DFT results

## VPdIr2Pt2 (space group C2/m), 1/1 superlattice
PBEsol results
electronic density of states near the Fermi level (within about 0.4 eV): 1.184 states/eV per atom